| Formula | Space group | System | Functional | Result |
|---|---|---|---|---|
| MoPt2Cu | P4/mmm, tetragonal | Nb atom occupying a Mo lattice site, 1 in 8 | r2SCAN+SOC | density of states within about 0.4 eV of the Fermi level 0.559 states/eV per atom |
| LiLuSeS | P1, triclinic | - | GGA-PBEsol | hole mass (harmonic mean over directions) 0.620 m_e; shear modulus (Hill average) 33.09 GPa; Young's modulus (Hill average) 81.52 GPa; highest zone-centre vibration of the computed cell 287.6 cm⁻¹; energy of mixing from LiLuS2 and LiLuSe2 in the R-3m structure 5.979 meV/atom; Poisson's ratio (Hill average) 0.232 |